{"compound": "MgPtPd2", "space_group": "P4/mmm, No. 123", "method": "HSE06", "density of states within about 0.2 eV of the Fermi level [states/eV per atom]": 0.558}
{"compound": "SrRuCdH6", "space_group": "Cm, No. 8", "method": "MVS", "remark": "doubtful", "electron effective mass [electron masses]": 0.77}
{"compound": "Rb2PbCd2Se4", "space_group": "C2/m, No. 12", "system": "ε_[010] = +3%, uniaxial", "method": "WC", "energy relative to the unstrained cell [meV/atom]": 3.588, "uniaxial stress, positive in tension [GPa]": 1.290}
{"compound": "Sr4AuGa", "space_group": "P4/mmm, No. 123", "method": "HSE06", "density of states within about 0.2 eV of the Fermi level [states/eV per atom]": 0.624, "shear modulus (Hill average) [GPa]": 9.64, "Young's modulus (Hill average) [GPa]": 25.00, "elastic constant C11 [GPa]": 41.43, "elastic constant C12 [GPa]": 14.70, "elastic constant C13 [GPa]": 11.99}
{"compound": "La4Cr4SeS", "space_group": "C2/m, No. 12", "method": "HSE06", "remark": "not the ground state; doubtful", "volume [Å³ per atom]": 23.0}
{"compound": "InGaBAlP4", "space_group": "Pm, No. 6", "system": "ε_[001] = -3.6%, uniaxial", "method": "r2SCAN", "lowest optical phonon at the zone centre (negative if imaginary) [cm⁻¹]": 67.80}
{"compound": "Mo2SnS2Se4", "space_group": "P3m1, No. 156", "method": "optB88-vdW", "volume [Å³ per atom]": 22.3}
{"compound": "Ag3PS4", "space_group": "Pmn21, No. 31", "system": "+1% (001) biaxial strain", "method": "r2SCAN", "remark": "without LO-TO splitting", "highest zone-center phonon [cm⁻¹]": 530}
{"compound": "MgTiAuLi", "space_group": "F-43m, No. 216", "method": "PET-MAD-S 1.6 (machine-learned potential)", "volume [Å³ per atom]": 16.5}
{"compound": "Ti2Ni2Ga", "space_group": "Cmmm, No. 65", "method": "PBEsol", "remark": "without LO-TO splitting", "highest zone-center phonon [cm⁻¹]": 282}
{"compound": "Ti2WIn", "space_group": "P4/mmm, No. 123", "method": "PET-OMat-S (machine-learned potential)", "shear modulus (Hill average) [GPa]": 68.79, "Young's modulus (Hill average) [GPa]": 175.6, "elastic constant C11 [GPa]": 232.9, "elastic constant C12 [GPa]": 105.3, "elastic constant C13 [GPa]": 88.54, "elastic constant C33 [GPa]": 168.8}
{"compound": "TaAu5", "space_group": "C2/m, No. 12", "system": "(001) biaxial strain, ε∥ = +3%, ε⊥ = 0", "method": "LDA", "density of states within about 0.2 eV of the Fermi level [states/eV per atom]": 0.486, "energy relative to the unstrained cell [meV/atom]": 39.78, "mean in-plane stress, positive in tension [GPa]": 11.56}
{"compound": "Sc2PdAu", "space_group": "P4/mmm, No. 123", "method": "PET-OMAD-S (machine-learned potential)", "volume [Å³ per atom]": 18.1}
{"compound": "As4S5", "space_group": "P21", "system": "on the lattice of P4S5", "method": "PET-OMAD-S+D3(BJ) (machine-learned potential)", "lowest optical phonon at the zone centre (negative if imaginary) [cm⁻¹]": 36.84}
{"compound": "Cd2HgZnTe4", "space_group": "P3m1, No. 156", "method": "r2SCAN", "lowest optical phonon at the zone centre (negative if imaginary) [cm⁻¹]": 19.38}
{"compound": "Pd2SiGeS8", "space_group": "P-1, No. 2", "method": "LDA", "remark": "doubtful: the gap is so narrow that the bands may be inverted", "electron effective mass [electron masses]": 0.45}
{"compound": "BaLuPd2Ga2", "space_group": "P-3m1, No. 164", "method": "r2SCAN", "volume [Å³ per atom]": 22.9}
{"compound": "Cu2ZnSiS3Te", "space_group": "Cm, No. 8", "method": "r2SCAN+rVV10", "formation energy [eV per atom]": -0.56}
{"compound": "BaSrInRh3O8", "space_group": "R3m, No. 160", "method": "HSE06", "volume [Å³ per atom]": 14.6}
{"compound": "In2AlBP4", "space_group": "Amm2, No. 38", "method": "r2SCAN", "formation energy [eV per atom]": -0.24}
{"compound": "AuCu2Sn", "space_group": "I-4m2, No. 119", "method": "HSE06", "density of states within about 0.2 eV of the Fermi level [states/eV per atom]": 0.209}
{"compound": "Ba2CdWO6", "space_group": "I4/m", "method": "PBEsol", "static dielectric constant": 27.5}
{"compound": "Ba2La2O2Se2S", "space_group": "C2/m, No. 12", "method": "PBEsol", "static dielectric constant": 15.9}
{"compound": "TaVMo2", "space_group": "Cmmm, No. 65", "method": "PET-OMat-S (machine-learned potential)", "volume [Å³ per atom]": 15.8}
{"compound": "CaGeF6", "space_group": "R-3, No. 148", "method": "PBE0", "calculated band gap [eV]": 9.76}
{"compound": "InAl3As4", "space_group": "P-43m, No. 215", "system": "ε_[001] = +1.6%, uniaxial", "method": "r2SCAN", "calculated smallest direct gap [eV]": 1.816}
{"compound": "Nb2C", "space_group": "P-3m1", "method": "CHGNet 0.3.0 (machine-learned potential)", "remark": "without LO-TO splitting", "highest zone-center phonon [cm⁻¹]": 405}
{"compound": "CdSnZn2Te4", "space_group": "C2/m", "system": "+1% biaxial strain in the (010) plane", "method": "PBEsol", "lowest optical phonon at the zone centre (negative if imaginary) [cm⁻¹]": 45.35}
{"compound": "Gd3HfO", "space_group": "P-4m2", "method": "HSE12s", "volume [Å³ per atom]": 23.9}
{"compound": "SrLu2S2H4", "space_group": "I4/mmm", "method": "PBEsol+D3(BJ)+SOC", "bulk modulus [GPa]": 84}
{"compound": "InPbSb2", "space_group": "R-3m, No. 166", "method": "AM05", "density of states within about 0.2 eV of the Fermi level [states/eV per atom]": 0.576, "mean Fermi velocity [10⁵ m/s]": 9.010}
{"compound": "LaNi2Ga", "space_group": "R-3m", "method": "r2SCAN-L", "formation energy [eV per atom]": -0.53}